Simulation summary

adsorbed Sb 4-mer on O-modified W(110) (2×1 adlayer, θ = 1/2, threefold-coordinated sites), most stable isomer not lying flat on the surface; r2SCAN+rVV10; shortest Sb-Sb distance in the cluster: 2.83 Å; shortest adsorbate–W(surface) distance: 2.87 Å; Bader net charge on the supported cluster (positive = electron-deficient): 0.09 e; Hirshfeld-partitioned net spin moment on the supported cluster: 0.0 μ_B; cluster/support interaction energy with the isolated cluster kept at its adsorbed geometry (positive for attraction): 3.77 eV
a 6-atom Sb cluster on hydroxylated monoclinic HfO2(-111), with 2.3 terminal OH and 2.3 bridging OH per nm², lowest flat-lying form; r2SCAN+rVV10; shortest Sb-Sb distance in the cluster: 2.67 Å; shortest adsorbate–O(surface) distance: 2.17 Å; Bader net charge on the supported cluster (positive = electron-deficient): 0.27 e; Hirshfeld-partitioned net spin moment on the supported cluster: 0.0 μ_B; cluster/support interaction energy with the isolated cluster kept at its adsorbed geometry (positive for attraction): 2.22 eV
cluster of 2 Sb atoms on Ru(0001) precovered with 0.25 ML of O at hcp sites in a (2×2) pattern, most stable isomer not lying flat on the surface; r2SCAN+rVV10 (remark: the slab's magnetism may be an artefact); shortest Sb-Sb distance in the cluster: 2.63 Å; shortest adsorbate–Ru(surface) distance: 2.63 Å; Bader net charge on the supported cluster (positive = electron-deficient): 0.25 e; Hirshfeld-partitioned net spin moment on the supported cluster: 1.2 μ_B; cluster/support interaction energy with the isolated cluster kept at its adsorbed geometry (positive for attraction): 2.30 eV
antimony cluster (n = 4) on a bare TaC(100) substrate, most favorable lying-down configuration; r2SCAN+rVV10; shortest Sb-Sb distance in the cluster: 2.85 Å; shortest adsorbate–Ta(surface) distance: 3.00 Å; Bader net charge on the supported cluster (positive = electron-deficient): -0.81 e; Hirshfeld-partitioned net spin moment on the supported cluster: 0.0 μ_B; cluster/support interaction energy with the isolated cluster kept at its adsorbed geometry (positive for attraction): 5.22 eV